Computed values

Task: estimate the vdW-DF2 result for AsH3 adsorbed on bare W(110) (coverage 0.88 per nm², intact) (remark: at best metastable, as a reacted form is lower in r2SCAN+rVV10).
Answer: shortest bond from adsorbate As to surface W 2.73 Å